Calculated properties

compound; system; method; remark; long-range diffusion barrier relative to the most stable site, q = +1 [eV]
hydrogen interstitial (H_i) in a-InGaZnO4 quenched at a rate of 3 K/ps; sample-averaged; HSE06 hybrid DFT; "a learned potential made the glass; the activation energy is too high, to judge by measurements"; 1.31